DFT results

Y5Ga3Ge (space group Cm) / optB88-vdW (remark: doubtful: it includes the strain energy of another functional's geometry) / mixing energy relative to Y5Ga4 and Y5Ge4 in the C2/m structure -5.308 meV atom⁻¹